Simulation summary

Formula; Space group; Case; measured; Functional; Remark; Result
AlInPAs; Pmm2; -; -; HSE06 hybrid DFT; without LO-TO splitting; highest-frequency Γ mode without LO–TO splitting 417 cm⁻¹
Pd₂BaGe; R3̄m; -; -; DFT-LDA; doubtful; mean Fermi velocity ⟨vF⟩ 5.652 10⁵ m/s
AgPt₂Mo; P4/mmm; -; -; MACE-MPA-0 (machine-learned potential); without LO-TO splitting; highest-frequency Γ mode without LO–TO splitting 167 cm⁻¹
GaIn₂P₃; Cmc2₁; -; -; r2SCAN meta-GGA; -; atomic volume 23.8 Å^3/atom
ZnHgCd₂Se₃S; Pmm2; -; -; HSE06 hybrid DFT; -; "unit cell dimension a 4.194 Å; length of lattice vector b 8.483 Å; unit-cell parameter c 5.977 Å; density ρ 5.933 g/cm³; mean nearest-neighbor separation 2.529 Å; minimum first-shell coordination distance d_min of Hg 2.657 Å"
InZr₇; Fm3̄m; -; -; HSE06 hybrid DFT; -; calculated bandgap energy 0.00 eV
L10 AlTi; -; -; -; EAM (force field); -; atomic volume 17.4 Å^3/atom
ZrSc₃; Pmm2; -; -; DFT (PBEsol); -; resistivity ρ at 300 K 72.7 uOhm cm
V₂YDyO₈; I4̄m2; -; -; SOGGA; -; atomic volume 13.1 Å^3/atom
MgHgTe2; P3m1; -; -; DFT (PBEsol); doubtful: the gap is so narrow that the bands may be inverted; hole eff. mass (directional harmonic avg.) 0.112 mₑ
AlGaIn₂P₃Sb; Cm; -; -; HSE06 hybrid DFT; -; "density ρ 4.493 g/cm³; mean nearest-neighbor separation 2.474 Å; unit cell dimension a 8.290 Å; length of lattice vector b 8.218 Å; unit-cell parameter c 5.871 Å; lattice parameter β (conventional cell) 90.05 deg"
RuNiCaSi₂; I4̄m2; -; -; DFT (PBEsol); -; K0 128 GPa
NiRh₂Ti; P4/mmm; -; -; HSE06 hybrid DFT; without LO-TO splitting; highest-frequency Γ mode without LO–TO splitting 260 cm⁻¹
wurtzite MgSe; P6₃mc; (0001)-plane biaxial strain: +1%; unstrained MgSe (zinc blende, F-43m): band gap 4.05 eV (300 K); evGW0@PBEsol; -; calculated bandgap energy 4.23 eV
NbMg₂N₃; Cmcm; -; -; HSE06 hybrid DFT; doubtful: it includes the strain energy of another functional's geometry; formation energy per atom -1.09 eV/atom
Rh₃PtSr₂; R3̄m; -; -; HSE06 hybrid DFT; -; calculated bandgap energy 0.00 eV